MACE-MPA-0 (machine-learned potential) gives HfTi2N3 (10-10) in P-3m1 (slab thickness = 10.7 Å) a surface energy σ of 2.53 J/m². LDA predicts that MgCdTe2 (11-20) in R3m (slab thickness = 9.3 Å) (remark: doubtful: it includes the strain energy of another functional's geometry) has a surface energy σ of 0.43 J/m². MACE-MPA-0 (machine-learned potential) gives the (10-11) surface of akimotoite (MgSiO3) in R-3 (slab thickness = 8.0 Å) a surface energy σ of 1.58 J/m². PBE predicts that the (111) surface of beta-MgPd3 in Pm-3m (9.0 Å film) (remark: doubtful: it includes the strain energy of another functional's geometry) has a surface energy σ of 1.15 J/m². MACE-MPA-0 (machine-learned potential) gives NbAs (100) in I41md (slab thickness = 5.2 Å) a surface energy σ of 2.06 J/m². LDA gives In2Si2O7 (110) in C2/m (slab thickness = 5.1 Å) a surface energy σ of 1.16 J/m². RPBE predicts that SiO2 (100) in P21 (slab thickness = 4.4 Å) (remark: doubtful: it includes the strain energy of another functional's geometry) has a surface energy σ of 0.58 J/m². In experiments on SiO2 (phase not stated), the mean surface energy is 0.287 J/m². MACE-MPA-0+D3(BJ) (machine-learned potential) gives NaNO2 (010) in Imm2 (slab thickness = 8.2 Å) a surface energy σ of 0.56 J/m². PET-OMAD-S+D3(BJ) (machine-learned potential) gives Cd5Se2Te3 (010) in Cm (slab thickness = 4.6 Å) a surface energy σ of 0.45 J/m². r2SCAN predicts that the (100) surface of MnP-type PtGe in Pnma (5.7 Å film) (remark: doubtful: it includes the strain energy of another functional's geometry) has a surface energy σ of 1.34 J/m². PBEsol predicts that the (010) surface of TaW in Cmm2 (6.9 Å film) has a surface energy σ of 3.13 J/m². PET-OMat-S (machine-learned potential) gives InScS3 (10-10) in P63/mmc (slab thickness = 14.4 Å) a surface energy σ of 0.41 J/m². PBEsol gives hexagonal CdTe (11-20) in P63mc (slab thickness = 4.6 Å) a surface energy σ of 0.23 J/m². PBE predicts that Si3CGe2 (11-20) in P3m1 (slab thickness = 5.5 Å) (remark: doubtful: it includes the strain energy of another functional's geometry) has a surface energy σ of 0.65 J/m². PET-OMAD-S (machine-learned potential) predicts that BaCuP (11-20) in P63/mmc (slab thickness = 4.2 Å) has a surface energy σ of 0.69 J/m². PBE predicts that AgAl (11-20) in P-6m2 (slab thickness = 5.9 Å) has a surface energy σ of 0.82 J/m².